Compound & Symmetry & Case & Functional & Remark & Heat of formation [eV atom⁻¹] & observed \\
\hline
Ta4VC5 & R-3m & - & PET-OMAD-S (machine-learned potential) & - & -0.6 & - \\
Pb2NbSnO6 & P4/mmm & - & LDA & - & -2.0 & - \\
Sr2GaAl2Ge & Pmm2 & - & PBE & doubtful: it includes the strain energy of another functional's geometry & -0.4 & - \\
Sn9Si7 & Cm & - & PET-MAD-S 1.6 (machine-learned potential) & - & 0.2 & - \\
ZrSi6C7 & R3m & - & r2SCAN+rVV10 & - & -0.2 & - \\
PbSi3C2Ge2 & P3m1 & - & r2SCAN & doubtful: it includes the strain energy of another functional's geometry & 0.3 & - \\
TaNbP2 & Imm2 & - & PET-MAD-S 1.6 (machine-learned potential) & - & -1.1 & - \\
GeBiSbTe4 & - & ultrathin sheet & PBEsol & - & -0.1 & - \\
TaTiSiGe & Pmm2 & - & RPBE & doubtful: it includes the strain energy of another functional's geometry & -0.3 & - \\
HfMoN2 & P-6m2 & - & PET-OMat-S (machine-learned potential) & - & -0.9 & - \\
LiCuSi2 & Cmcm & - & PBEsol & doubtful: it includes the strain energy of another functional's geometry & -0.1 & - \\
CsKMgSe2 & P-4m2 & - & PET-OMAD-S (machine-learned potential) & - & -0.9 & - \\
Ti3Co2Ni2Si5 & Pmm2 & - & r2SCAN & doubtful: it includes the strain energy of another functional's geometry & -0.5 & - \\
AlGaP2 & P-4m2 & - & PBE & - & -0.5 & - \\
MgCd2SnS4 & P3m1 & - & PET-OMat-S (machine-learned potential) & - & -0.7 & - \\
Co3Pt3Al2 & Fmmm & - & MACE-MPA-0 (machine-learned potential) & - & -0.5 & - \\
Ga3PSb2 & C2221 & - & PBE & - & -0.2 & - \\
Ta3Mo3Si2C4 & P3m1 & - & PBEsol & - & -0.4 & - \\
YGeVO5 & P-1 & - & PBE+U & - & -2.9 & - \\
ZrSnS4 & P-3m1 & - & PBE+D3(BJ) & - & -1.1 & - \\
W2TaSnS8 & P-6m2 & - & r2SCAN+rVV10 & doubtful: it includes the strain energy of another functional's geometry & -0.8 & - \\
Ga2AlN3 & Imm2 & - & PET-OMat-S (machine-learned potential) & - & -0.8 & - \\
ReSSe & P-6m2 & - & vdW-DF-cx & doubtful: it includes the strain energy of another functional's geometry & -0.2 & - \\
NbTaC2 & P4/mmm & - & PBEsol & - & -0.7 & - \\
Ba3BPO7 & P63mc & - & r2SCAN & - & -3.1 & - \\
Ni2AgTe4 & Fd-3m & - & PBE & doubtful: it includes the strain energy of another functional's geometry & 0.0 & - \\
Pb3CGe2 & I-4m2 & - & LDA & - & 0.8 & - \\
AgAsNF & R3m & - & LDA & doubtful: it includes the strain energy of another functional's geometry & -0.3 & - \\
Ga5AlP5As & Cm & - & MACE-MPA-0 (machine-learned potential) & - & -0.3 & - \\
alpha-NiS & P63/mmc & initial space group P63/mmc & r2SCAN & - & -0.4 & formation enthalpy = -92.8 kJ/mol (NiAs type, 298 K) \\
SnSiC2 & R3m & - & BLYP & - & 0.4 & - \\
MgZrN2 & Ima2 & - & PBE & doubtful: it includes the strain energy of another functional's geometry & -0.9 & - \\